Computed values

Compound  System  Theory  Remark  Defect concentration n_d that lowers κ_L by 10% at room temperature [cm⁻³]
rutile stannic oxide  Fe_{Sn}, charge -1, 5 unpaired electrons, no free-carrier scattering, averaged over directions  PBEsol (partly with r²SCAN force constants) + T-matrix and Boltzmann transport  the same calculation in r2SCAN missed its lab check on dopants that give free carriers; the defect's scattering is probably a little low; leaves out scattering by the defect's spin or reorientation  1.3e+20